Computed values

* hexagonal La2O3 (space group P-3m1), interstitial H next to interstitial O, charge +1, at a 6-fold site of O, C1 symmetry, local vibrational mode: the highest of 4, mainly a stretch of O-H: HSE06 at r2SCAN's lattice harmonic frequency ω 3621 cm-1
* hexagonal GaN, substitutional calcium impurity at the gallium site next to interstitial fluorine, charge -1, C1 symmetry, local vibrational mode: the 2nd highest of 9, mostly of atoms other than the defect's F: r2SCAN (remark: may lie within the host's longitudinal optical band) ν<sub>harm</sub>(¹⁵N) − ν<sub>harm</sub>(¹⁴N) for substitution of one N at a distance of 2.33 Å from the defect F -19.8 cm-1